DFT results

With HSE06 on r2SCAN geometries, we obtain for an In atom (bonded to 6 O; 3.98 Å from the defect) at interstitial H (charge -1; as H on metal; nearest metals Zn at 1.6 Å, Zn at 1.7 Å, Zn at 2.9 Å, Zn at 3.1 Å and In at 3.3 Å) in a-InGaZnO$_{4}$ at a low density of 5.53 g/cm³ (remark: such values missed their lab check, which had only other elements; a learned potential made the glass; usually not the lowest form at this charge) an indium-115 quadrupolar coupling C_Q of -307 MHz.